Li2FeBr4 [Cmmm, no. 65], gallium substitutional on iron, 1/4 substitution | hybrid DFT (HSE06) (remark: doubtful: two programs disagree under PBEsol) | substitution energy: 1.35 eV
WRu5 [P-62m, no. 189] | PBEsol+DMFT | largest lasting moment of a d shell in the paramagnet: 0.095 μB | largest instantaneous moment of a d shell: 1.566 μB | mass enhancement of the quasiparticles: 1.151
Cr4BC [Fdd2] | PET-OMat-S (machine-learned potential) | formation energy: -0.20 eV per atom
Sn2Si5C [Pm, no. 6], neutral tin antisite on the silicon site (site 4 of 5), 32-atom supercell, referenced to the pure elements | optB86b-vdW (remark: doubtful: it includes the strain energy of another functional's geometry) | formation energy: -0.73 eV
Ti4Ge2AlPb [P2/m, no. 10] | r²SCAN+SOC | calculated band gap: 0.00 eV
CaCu8As4 [I4/m, no. 87], (101) face, thickness t = 10.7 Å | r²SCAN+rVV10 | density of states within about 0.2 eV of the Fermi level: 0.392 states/eV per atom
ScAu3 [Pmmn, no. 59] | DFT (r2SCAN) | formation energy: -0.69 eV per atom
Fe2Nb2O7 [C2/m, no. 12], (110) face, thickness t = 10.0 Å | DFT (r2SCAN) | net magnetic moment: 0.73 μB per atom
FeSi [Pm-3m, no. 221], osmium substitutional on iron, 3.12% Os doping | rMS-RPBEl (remark: doubtful) | density of states within about 0.4 eV of the Fermi level: 0.273 states/eV per atom
MgWSe4 [P2/c, no. 13] | TPSS | density of states within about 0.4 eV of the Fermi level: 0.281 states/eV per atom
PdCu5 [Cmmm], (100) surface, 3.7 Å film | DFT (PBEsol) | density of states within about 0.2 eV of the Fermi level: 0.321 states/eV per atom
GeS2 [I-42d, no. 122], sodium substitutional on germanium, 1/10 substitution | hybrid DFT (HSE06) (remark: doubtful: it includes the strain energy of another functional's geometry) | substitution energy: 1.86 eV